Calculated properties

According to HSE06, Ca_In in InAs (in the q = -1 charge state) has a distance from Ca to As (the 4 nearest As) of 2.79 Å and a stretching force constant between Ca and As (the 4 nearest As) of 4.7 eV/Å².